[MACE-MPA-0 (machine-learned potential)] indium gallium aluminum oxide (InGaAl₂O₆) in R3: second-order elastic constant C44 = 89.44 GPa, Hill-averaged Poisson ratio = 0.281, longitudinal sound velocity vl (polycrystalline) = 7.618 km/s, polycrystalline transverse sound velocity = 4.203 km/s, Debye temperature (elastic) = 647.9 K
[PET-OMat-S (machine-learned potential)] Zr₃Si₃N₈ in R3̄m: second-order elastic constant C44 = 52.35 GPa, Hill-averaged Poisson ratio = 0.367, longitudinal sound velocity vl (polycrystalline) = 7.627 km/s, polycrystalline transverse sound velocity = 3.497 km/s, Debye temperature (elastic) = 525.8 K